Simulation summary

| formula | system | method | remark | result |
|---|---|---|---|---|
| amorphous Al2O3 surface with OH at an areal density of 7.2 nm⁻² | surface Al atom (bonded to 4 O, and to C of the adsorbate; 1.5 Å below the adsorbate-free surface's top heavy atom) beside reacted AlMe3 (split into C2H6Al (on O) and CH3 (on Al)), adsorbed at a surface density of 0.90 × 10¹⁴ per cm² | r2SCAN ΔSCF on r2SCAN+rVV10 geometries | its lab check passed, but had no case like this; one small patch, and a learned potential made the glass; the surface is metastable, as it has a lower form; its calibration, in a metal, may not carry over; other products may be lower | core-level Al 2p3/2 binding energy (from the vacuum level of the adsorbate-free surface, calibrated to one measured line) 78.94 eV |
| F–Si(100)(2×1) with one Si–F bond per dimer atom | Al atom (in C5H13AlO; bonded to 2 C and O, and to F of the surface) of reacted AlMe2(OiPr) (turned into C5H13AlFO (with F from the slab, on Si)), adsorbed at a surface density of 0.85 × 10¹⁴ per cm² | HSE06 ΔSCF on r2SCAN+rVV10 geometries | its lab check passed, but had no case like this; its calibration, in a metal, may not carry over; other products may be lower | core-level Al 2p3/2 binding energy (from the vacuum level of the adsorbate-free surface, calibrated to one measured line) 79.18 eV |
| bare NiAl(110) | surface Al atom (bonded to 6 Ni and 3 Al, and to Cl of the adsorbate; 0.1 Å above the adsorbate-free surface's top heavy atom; one of 4 alike) beside intact adsorbed ZrCl4, coverage 1.08 per nm² | PBEsol ΔSCF on r2SCAN+rVV10 geometries | its lab check passed, but had no case like this; its calibration, in a metal, may not carry over | core-level Al 2p3/2 binding energy (from the Fermi level, calibrated to one measured line) 72.82 eV |
| bare Al(111) slab | surface Al atom (bonded to 6 Al, and to N of the adsorbate; 0.4 Å above the adsorbate-free surface's top heavy atom) beside intact adsorbed pyridine, adsorbed at a surface density of 0.91 × 10¹⁴ per cm² | PBEsol ΔSCF on r2SCAN+rVV10 geometries | its lab check passed, but had no case like this | core-level Al 2p3/2 binding energy (from the Fermi level, calibrated to one measured line) 73.08 eV; core-level Al 2p3/2 binding-energy shift (relative to the substrate's own line) 0.44 eV |
| bare, unpassivated (110) RuAl | surface Al atom (bonded to 6 Ru and 3 Al, and to 2 C of the adsorbate; 0.3 Å below the adsorbate-free surface's top heavy atom) beside reacted thiophene (rearranged), adsorbed at a surface density of 1.00 × 10¹⁴ per cm² | PBEsol ΔSCF on r2SCAN+rVV10 geometries | its lab check passed, but had no case like this; its calibration, in a metal, may not carry over; other products may be lower | core-level Al 2p3/2 binding energy (from the Fermi level, calibrated to one measured line) 72.00 eV |
| gaseous aluminium tribromide (AlBr3) | Al atom (bonded to 3 Br), isolated molecule | PBEsol ΔSCF on r2SCAN+rVV10 geometries | its lab check passed, but lacked some of these elements; its calibration, in a metal, may not carry over | core-level Al 2p3/2 binding energy (from the vacuum level, calibrated to one measured line) 82.05 eV |
| Si0.5Ge0.5(100)-(2×1), with one H on each dimer atom | Al atom (in C4H10Al; bonded to 2 C, and to Ge of the surface) of reacted AlEt3 (split into C4H10Al (on Ge) and C2H5 (on Si)), coverage 0.82 per nm² | PBEsol ΔSCF on r2SCAN+rVV10 geometries | its lab check passed, but had no case like this; one random arrangement of the alloy; its calibration, in a metal, may not carry over; other products may be lower | core-level Al 2p3/2 binding energy (from the vacuum level of the adsorbate-free surface, calibrated to one measured line) 77.84 eV |
| OH-terminated α-cristobalite SiO2(101) bearing 4.9 single Si–OH groups per square nanometer | Al atom (bonded to 3 C, and to O of the surface) of intact adsorbed Al2Me6, adsorbed at a surface density of 0.61 × 10¹⁴ per cm² | r2SCAN ΔSCF on r2SCAN+rVV10 geometries | its lab check passed, but had no case like this; partly dissociated, with a bond stretched by over 18%; its calibration, in a metal, may not carry over | core-level Al 2p3/2 binding energy (from the vacuum level of the adsorbate-free surface, calibrated to one measured line) 78.44 eV |
| AlN(0001), with three F for every four top Al atoms | surface Al atom (bonded to 3 N and F; 1.8 Å below the adsorbate-free surface's top heavy atom) beside reacted AlCl3 (split into AlCl2 (on Al and F) and Cl (on Al)), coverage 1.00 per nm² | HSE06 ΔSCF on r2SCAN+rVV10 geometries | its lab check passed, but had no case like this; the slab has an unscreened polarization field; the slab's own field lowers the top's lines by roughly 0.55 eV against the substrate's; its calibration, in a metal, may not carry over; other products may be lower | core-level Al 2p3/2 binding energy (from the vacuum level of the adsorbate-free surface, calibrated to one measured line) 80.99 eV |
| bare Cu(111) | Al atom (in Al2Cl5; bonded to 3 Cl, and to 3 Cu of the surface; one of 2 alike) of reacted Al2Cl6 (split into Al2Cl5 (on Cu) and Cl (on Cu)), coverage 1.14 per nm² | r2SCAN ΔSCF on r2SCAN+rVV10 geometries | its lab check passed, but had no case like this; its calibration, in a metal, may not carry over; other products may be lower | core-level Al 2p3/2 binding energy (from the Fermi level, calibrated to one measured line) 74.12 eV |
| β-Si3N4(0001) with 6.0 NH2 and 6.0 NH per nm² | Al atom (bonded to C and 2 Cl, and to N of the surface) of intact adsorbed AlMeCl2, coverage 0.67 per nm² | HSE06 ΔSCF on r2SCAN+rVV10 geometries | its lab check passed, but had no case like this; its calibration, in a metal, may not carry over | core-level Al 2p3/2 binding energy (from the vacuum level of the adsorbate-free surface, calibrated to one measured line) 77.94 eV |